Computed values

crystal; case; functional; zero-point energy [eV]
gaseous Ge(dmae)2⁺; doublet, cation of: bis(2-dimethylaminoethoxo)germanium; ωB97X-D3(BJ); 8.047
gaseous AsCl2(NiPr2)⁻; doublet, anion of: dichloro(diisopropylamino)arsine; ωB97X-D3(BJ); 5.365
gaseous NbCl5(NCMe); name: (acetonitrile)pentachloroniobium; ωB97X-D3(BJ); 1.484